Simulation summary

At the DFT (LDA) level, MnPdTe2(10-10) in P-3m1 (14.3 Å film) shows a workfunction of 4.99 eV.

According to DFT-PBEsol, ScVSi2(010) in Pmc21 (15.1 Å film) has a workfunction of 3.60 eV.